With r2SCAN shifted to the HSE06 gap, we obtain for ScPdZnO₄ [No. 15] a zero-frequency electronic refractive index of 2.39, a clamped-ion dielectric permittivity ε(∞) of 5.71, a real refractive index (589 nm) of 2.79, an optical birefringence (λ → ∞) of 0.112, a birefringence Δn at 589 nm of 0.520 and a direct-transition absorption onset at α = 1 × 10⁴ cm⁻¹ of 2.17 eV. With r2SCAN, we obtain for Al₅PdRh₄ [No. 123] a shortest Rh–Al distance of 2.57 Å and a shortest Pd–Al distance of 2.65 Å. Calculations on Pt₃Ni [No. 44] with r2SCAN yield a d ln M/d ln V of 0.49 and a bulk modulus of 235 GPa. With r2SCAN, we obtain for HfMn6Al6 [Imm2] a C11 of 275 GPa, a C12 of 25.6 GPa, a C13 of 29.5 GPa, a C22 of 224 GPa, a C23 of 51.4 GPa and a C33 of 202 GPa. With r2SCAN, we obtain for Sn₄ZnRh₃La₂ [No. 115] a spectral extent of optical hyperbolicity of 0.00 eV and an average interband ε₂ between 800 and 2500 nm of 30. Calculations on CuRbCs₄Sb₂ [No. 166] with r2SCAN+rVV10 shifted to the HSE06 gap yield a computed blueshift of the absorption onset from the bandgap of 0.54 eV, a direct-transition absorption onset at α = 10 × 10⁴ cm⁻¹ of 2.07 eV, a direct absorption coefficient at 589 nm of 13 per μm and a theoretical maximum power conversion efficiency of a 0.5 μm thick solar cell from direct absorption of 17.3 %. Calculations on Ba2MnHfSe5 [Cmc21] with r2SCAN+rVV10 yield a m_e* of 0.50 m_0. Calculations on Ta₂CrCa₂O₈ [No. 2] with r2SCAN+U yield a m_e* of 12.00 m_0. With r2SCAN+rVV10, we obtain for RhNiSrBa [No. 160] an orbital-resolved DOS at E_F for Ba 5d (eV⁻¹ per Ba atom) of 0.30, an orbital-resolved DOS at E_F for Sr 4d (eV⁻¹ per Sr atom) of 0.26, an orbital-resolved DOS at E_F for Ni 3d (eV⁻¹ per Ni atom) of 0.73 and an orbital-resolved DOS at E_F for Rh 4d (eV⁻¹ per Rh atom) of 0.64. Calculations on Pd₄Ba₂SbAs₃ [No. 115] with r2SCAN yield a lightness in the CIE L*a*b* color space of 71, a colour parameter a* of 11, a CIE 1976 b* coordinate of 26 and a CIELAB chroma of 28. With r2SCAN, we obtain for Pt₃Pd₂V₃ [No. 71] a ΔE_f of -0.49 eV/atom. Calculations on Hf₂MgScN [No. 123] with r2SCAN yield an average interband ε₂ between 800 and 2500 nm of 16. Calculations on Fe₂ThGe₂ [No. 139] with r2SCAN yield a worst-axis ρ_0λ of 43.4 ×10⁻¹⁶ Ω m². With r2SCAN, we obtain for Ga₂ZnAu₂Ca [No. 164] a worst-axis ρ_0λ of 33.7 ×10⁻¹⁶ Ω m². With r2SCAN, we obtain for Sr2Ca3Rh2 [C2/m] an average Bader volume of Sr of 25.0 Å3, an average Bader volume of Ca of 21.2 Å3 and an average Bader volume of Rh of 49.5 Å3. Calculations on C₆H₈N₆ [No. 15] with r2SCAN+rVV10 yield a hole effective mass perpendicular to the bc plane of 1.4 m_0, a hole effective mass along the b axis of 6.5 m_0 and a m*_h,∥c of 10 m_0. Calculations on CuPd₂W [No. 123] with r2SCAN yield an electric field gradient V_zz at Cu of 1.73 ×10²¹ V/m², a Cu quadrupolar asymmetry parameter η_Q of 0.00, an unsigned quadrupole coupling constant (QCC) of Cu of 9.21 MHz and a position of the highest-frequency peak in the copper NQR spectrum of 4.61 MHz. Calculations on Au₈Ge₃Bi₃ [No. 12] with r2SCAN yield a free-carrier plasma frequency of 4.86 eV, a root-mean-square Fermi velocity of 7.14 ×10⁵ m/s, a ρλ of 15.9 ×10⁻¹⁶ Ω m², a lowest free-carrier plasma energy of 3.85 eV, a maximum plasma frequency of 5.44 eV and a best-axis ρλ of 13.2 ×10⁻¹⁶ Ω m². With r2SCAN, we obtain for PbPdCa [No. 62] a wavelength of the reflectance dip of 600 nm and a R_min at the reflectivity dip of 44 %. With r2SCAN, we obtain for Fe₅Mn₅C₄ [No. 1] a worst-axis ρ_0λ of 24.8 ×10⁻¹⁶ Ω m² and a spin polarization of the current of 37 %. Calculations on K₂PbB₂O₆ [No. 166] with r2SCAN yield a VB1–VB2 splitting of 0.16 eV. With r2SCAN, we obtain for AlPt₂Pd₆ [No. 136] a volume-normalised absorption cross-section of a small spherical particle in water over 400–700 nm of 17 μm²/μm³ and a volume-normalised absorption cross-section of a small spherical particle in water over 700–1350 nm of 3.2 μm²/μm³. Calculations on CuSbS [Pnma] with r2SCAN yield an elastic shear modulus of 26.8 GPa, an E-modulus of 70.4 GPa, a Poisson coefficient of 0.31, a density of 5.36 g/cc, a bulk modulus of 63.1 GPa and a universal elastic anisotropy (A_U) of 0.94. Calculations on Ni₆Si₂P [No. 189] with r2SCAN yield an electron occupation of the 3d subshell per nickel atom of 8.9, a centre of gravity of the occupied Ni 3d states with respect to the Fermi energy of -2.80 eV, an electron occupation of the 3p subshell per silicon atom of 3.1, a centre of gravity of the occupied Si 3p states with respect to the Fermi energy of -5.08 eV, an electron occupation of the 3p subshell per phosphorus atom of 3.8 and a centre of gravity of the occupied P 3p states with respect to the Fermi energy of -6.56 eV.